Simulation summary

r2SCAN+rVV10 gives P3121 Te(10-10) on Pnnm RuAs2(101) a work of separation of 1.65 J/m², a shortest distance across of 2.63 Å and an interface dipole of -0.254 eV.
r2SCAN+rVV10 with HSE06 band edges predicts that InBO3(10-11) on top of TeO3(01-12) has a valence offset (film less substrate) of 2.06 eV and a conduction offset (film less substrate) of 3.68 eV.
r2SCAN+rVV10 predicts that I41/amd Sn(110) on Fm-3m Pt(111) has a work of separation of 3.18 J/m², a shortest distance across of 2.57 Å and a contact potential of -1.31 eV.
r2SCAN+rVV10 predicts that RbBr(110) grown on Gd2Ti2O7(110), coincidence cell 2 has a work of separation of 0.523 J/m², a shortest distance across of 2.88 Å and an interface dipole of -0.136 eV.